First-principles data

Within PET-MAD-S 1.6 (machine-learned potential), Au₃GaSn(010) in No. 11 (8.4 Å thick) is found to have a surface energy of 0.76 J/m². Within r2SCAN meta-GGA, CaBi(110) in No. 123 (10.5 Å thick) is found to have a calculated band gap of 0.00 eV. Within GGA-PBEsol, the (10-11) surface of D019 Fe3Ge in P63/mmc (6.0 Å film) is found to have a calculated band gap of 0.00 eV. Within HSE06 hybrid DFT, Nb₃MoCN₂(100) in No. 71 (10.9 Å thick) is found to have a density of states within about 0.2 eV of the Fermi level of 0.313 states/eV per atom. WTiIr₂O₈ in No. 35 was studied in r2SCAN meta-GGA, where its density of states within about 0.4 eV of the Fermi level equals 0.046 states/eV per atom. Within GGA-PBEsol, a Fᵢ (q = 0) center in Tl₂VF₆ in No. 225 (supercell size: 36 atoms, reference: pure elements) is found to have a formation energy of 0.19 eV. YScSe₂O₆F₂ in No. 6 was studied in HSE06 hybrid DFT, where its calculated band gap equals 5.33 eV. Within HSE06 hybrid DFT, Fr₂NiH₂F₂ in No. 69 is found to have a volume of 25.2 Å³ per atom.